formula, system, functional, remark, result
"amorphous multicomponent oxide with In, Ga and Zn cations in a mole ratio of 2:1:1", "In atom (bonded to 5 O and 1 H; to 6 O without the defect; 2.18 Å from the defect) at an O vacancy holding one H (charge +1; as H on metal; the missing O was bonded to 3 In and 1 Zn; nearest metals In at 1.9 Å, In at 2.2 Å, In at 2.3 Å, Ga at 3.5 Å and Zn at 3.5 Å)", LAK on r2SCAN geometries, "such values missed their lab check, which had only other elements; a learned potential made the glass; includes a lasting rearrangement of the glass", quadrupole coupling C_Q of ¹¹⁵In 115 MHz
amorphous form of InGaZnO4, "In atom (bonded to 4 O at 2.03 to 2.11 Å), pristine, quenched model 4", LAK on r2SCAN geometries, "such values missed their lab check, which had only other elements; a learned potential made the glass", quadrupole coupling C_Q of ¹¹⁵In 218 MHz
"amorphous multicomponent oxide with In, Ga and Zn cations in a mole ratio of 10:1:1", "In atom (neighbours O at 2.08, 2.14, 2.26 and 2.26 Å; H at 1.76 Å; nearest metal In at 3.26 Å; 1.76 Å from the defect) at interstitial H (charge -1; as H on metal; nearest metals In at 1.8 Å, In at 2.1 Å, Ga at 2.9 Å, In at 3.6 Å and In at 3.7 Å)", r²SCAN, "such values missed their lab check, which had only other elements; a learned potential made the glass; usually not the lowest form at this charge", quadrupole coupling C_Q of ¹¹⁵In -384 MHz; field-gradient asymmetry η 0.63
amorphous form of In2O3, "In atom (with a share of the trapped electrons; neighbours O at 2.07, 2.08 and 2.16 Å; nearest metal In at 3.05 Å; 1.76 Å from the defect) at an O vacancy (charge 0; the missing O was bonded to 4 In; nearest metals In at 1.8 Å, In at 2.2 Å, In at 2.9 Å, In at 3.0 Å and In at 3.1 Å)", LAK on r2SCAN geometries, "such values missed their lab check, which had only other elements; a learned potential made the glass; it may ionize in a larger cell; includes a lasting rearrangement of the glass", quadrupole coupling C_Q of ¹¹⁵In 220 MHz; field-gradient asymmetry η 0.12
"amorphous multicomponent oxide with In, Ga and Zn cations in a mole ratio of 4:2:3", "In atom (bonded to 6 O at 2.06 to 2.44 Å), pristine, quenched model 5", r2SCAN with semicore states, "such values missed their lab check, which had only other elements; a learned potential made the glass; the sign means little, as η is near 1", quadrupole coupling C_Q of ¹¹⁵In -328 MHz
amorphous ternary oxide containing indium and zinc in a mole ratio of 1 to 1, "In atom (bonded to 5 O at 2.05 to 2.34 Å), pristine, quenched model 1", r2SCAN with semicore states, "such values missed their lab check, which had only other elements; a learned potential made the glass", quadrupole coupling C_Q of ¹¹⁵In -307 MHz
"amorphous multicomponent oxide with In, Ga and Zn cations in a mole ratio of 1:1:2", "In atom (bonded to 5 O at 2.08 to 2.13 Å), pristine, quenched model 2", r²SCAN, "such values missed their lab check, which had only other elements; a learned potential made the glass", quadrupole coupling C_Q of ¹¹⁵In 289 MHz; field-gradient asymmetry η 0.28
"amorphous multicomponent oxide with In, Ga and Zn cations in a mole ratio of 3:1:1", "In atom (bonded to 5 O at 2.05 to 2.47 Å), pristine, quenched model 1", HSE06 on r2SCAN geometries, "such values missed their lab check, which had only other elements; a learned potential made the glass; the sign means little, as η is near 1", quadrupole coupling C_Q of ¹¹⁵In 215 MHz
"amorphous multicomponent oxide with In, Ga and Zn cations in a mole ratio of 4:1:1", "In atom (bonded to 5 O; 2.76 Å from the defect) at interstitial H (charge +1; as a hydroxyl; nearest metals In at 2.3 Å, In at 2.6 Å, Zn at 2.6 Å, In at 2.6 Å and In at 2.8 Å)", r²SCAN, "such values missed their lab check, which had only other elements; a learned potential made the glass", quadrupole coupling C_Q of ¹¹⁵In -162 MHz; field-gradient asymmetry η 0.47
"amorphous multicomponent oxide with In, Ga and Zn cations in a mole ratio of 5:1:6", "In atom (with a share of the trapped electrons; neighbours O at 2.16, 2.23 and 2.25 Å; nearest metal Zn at 2.83 Å; 2.78 Å from the defect) at interstitial H (charge -1; as a hydroxyl; nearest metals Zn at 2.4 Å, Ga at 2.5 Å, Zn at 2.6 Å, In at 2.8 Å and In at 3.0 Å)", LAK on r2SCAN geometries, "such values missed their lab check, which had only other elements; a learned potential made the glass; it may ionize in a larger cell; metals trap two of the electrons, and in HSE06 such forms are almost never as stable as charge +1", quadrupole coupling C_Q of ¹¹⁵In -275 MHz; field-gradient asymmetry η 0.71
amorphous ternary oxide containing indium and gallium in a mole ratio of 3 to 1, "In atom (neighbours O at 2.09, 2.15, 2.17, 2.24 and 2.39 Å; H at 1.82 Å; nearest metal In at 3.20 Å; 1.82 Å from the defect) at interstitial H (charge -1; as H on metal; nearest metals In at 1.8 Å, In at 1.9 Å, Ga at 2.8 Å, Ga at 3.0 Å and Ga at 3.7 Å)", r²SCAN, "such values missed their lab check, which had only other elements; a learned potential made the glass; usually not the lowest form at this charge", quadrupole coupling C_Q of ¹¹⁵In 86 MHz; field-gradient asymmetry η 0.28
amorphous ternary oxide containing indium and gallium in a mole ratio of 1 to 1, "In atom (bonded to 6 O; 3.69 Å from the defect) at interstitial H (charge +1; as a hydroxyl; nearest metals In at 2.6 Å, Ga at 2.8 Å, In at 2.8 Å, Ga at 3.0 Å and Ga at 3.0 Å)", HSE06 on r2SCAN geometries, "such values missed their lab check, which had only other elements; a learned potential made the glass", quadrupole coupling C_Q of ¹¹⁵In -230 MHz